First-principles data

According to r2SCAN, ordered In0.8Al0.2N (space group #8) has a net magnetization of 0.00 μB per atom.

At the r2SCAN level, B6AsN4 (space group #147) shows a ρ of 2.89 g/cc, a decomposition energy ΔEd (compound minus competing phases) of 129 meV/atom, a cohesive energy Ec of 6.28 eV/atom and a D(EF) of 0.02 per eV per atom.